First-principles data

intermetallic ZnGa$_5$Al$_6$ (C2/m) by r2SCAN => average Bader volume of Zn 16.0 Å³, average Bader volume of Ga 18.5 Å³, average Bader volume of Al 14.5 Å³
barium calcium ruthenium oxide (BaCa$_2$RuO$_5$) (Immm) by r2SCAN => average Bader volume of Ba 23.1 Å³, average Bader volume of Ca 11.8 Å³, average Bader volume of Ru 10.2 Å³, average Bader volume of O 13.6 Å³
barium chromium fluoride (Ba$_2$CrF$_6$) (Cmce) by r²SCAN+U => average Bader volume of Ba 23.4 Å³, average Bader volume of Cr 10.4 Å³, average Bader volume of F 14.0 Å³
Rb3Ba2NpSe6 (C2/m) by r²SCAN+rVV10 => average Bader volume of Rb 30.2 Å³, average Bader volume of Ba 28.5 Å³, average Bader volume of Np 20.0 Å³, average Bader volume of Se 42.3 Å³
anti-CdI2-type OTi$_2$ (P-3m1) by r2SCAN => average Bader volume of Ti 13.0 Å³, average Bader volume of O 10.3 Å³
intermetallic Fe$_5$Rh$_6$Pt (Cmmm) by r2SCAN => average Bader volume of Fe 10.2 Å³, average Bader volume of Rh 16.0 Å³, average Bader volume of Pt 17.1 Å³
intermetallic Ag$_4$In (I4/m) by r2SCAN => average Bader volume of Ag 18.1 Å³, average Bader volume of In 18.3 Å³
intermetallic Ti$_2$Rh$_3$ (I4/mmm) by r2SCAN => average Bader volume of Ti 9.0 Å³, average Bader volume of Rh 18.4 Å³
barium cerium chloride (BaCeCl$_6$) (C2/m) by r²SCAN+rVV10 => average Bader volume of Ba 27.9 Å³, average Bader volume of Ce 17.6 Å³, average Bader volume of Cl 31.9 Å³
I$_2$Se (Fd-3m) by r²SCAN+rVV10 => average Bader volume of Se 28.6 Å³, average Bader volume of I 47.7 Å³
lanthanum cobalt rhodium silicide (La$_2$CoRhSi$_4$) (Amm2) by r2SCAN => average Bader volume of La 20.9 Å³, average Bader volume of Co 14.1 Å³, average Bader volume of Rh 19.7 Å³, average Bader volume of Si 18.3 Å³
intermetallic La$_2$Pd$_3$ZnSn$_4$ (P-4m2) by r2SCAN => average Bader volume of La 23.8 Å³, average Bader volume of Pd 22.9 Å³, average Bader volume of Zn 17.4 Å³, average Bader volume of Sn 23.5 Å³